Simulation summary

crystal & system & method & remark & result \\
\hline
amorphous InGaZnO4 & O atom (bonded to 2 In and 2 Zn; 3.32 Å from the defect) at an O vacancy holding one H (charge -1; as H on metal; the missing O was bonded to 2 In and 1 Ga; nearest metals Ga at 2.1 Å, Ga at 2.3 Å, In at 2.6 Å, In at 2.8 Å and In at 3.5 Å) & DFT-r2SCAN & such values missed their lab check; a learned potential made the glass; it may ionize in a larger cell; metals trap two of the electrons, and in HSE06 such forms are almost never as stable as charge +1 & oxygen-17 quadrupolar coupling C_Q -1.55 MHz; ηQ 0.43 \\
am-Ga₂O₃ & O atom (bonded to 3 Ga; 3.57 Å from the defect) at an O vacancy holding one H (charge -1; as H on metal; the missing O was bonded to 3 Ga; nearest metals Ga at 1.1 Å, Ga at 1.6 Å, Ga at 2.5 Å, Ga at 3.1 Å and Ga at 3.4 Å) & LAK on r²SCAN geometries & such values missed their lab check; a learned potential made the glass; metals trap two of the electrons, and in HSE06 such forms are almost never as stable as charge +1 & oxygen-17 quadrupolar coupling C_Q 5.73 MHz \\
amorphous indium gallium zinc oxide with an atomic ratio of In:Ga:Zn = 2:1:1 & O atom (bonded to 1 In, 1 Ga and 2 Zn; to 1 In and 2 Zn without the defect; 3.82 Å from the defect) at interstitial H (charge -1; as H on metal; nearest metals Zn at 1.6 Å, In at 1.8 Å, In at 3.2 Å, In at 3.4 Å and Ga at 3.5 Å) & HSE06 on r²SCAN geometries & such values missed their lab check; a learned potential made the glass; usually not the lowest form at this charge; includes a lasting rearrangement of the glass & oxygen-17 quadrupolar coupling C_Q 1.31 MHz \\
amorphous indium gallium zinc oxide with an atomic ratio of In:Ga:Zn = 3:1:2 & O atom (bonded to 3 In and 1 Ga; 3.76 Å from the defect) at an O vacancy (charge +2; the missing O was bonded to 2 In, 1 Ga and 1 Zn; nearest metals In at 2.1 Å, In at 2.3 Å, Ga at 2.4 Å, Zn at 2.9 Å and Ga at 3.3 Å) & DFT-r2SCAN & such values missed their lab check; a learned potential made the glass; includes a lasting rearrangement of the glass & oxygen-17 quadrupolar coupling C_Q 3.10 MHz; ηQ 0.69 \\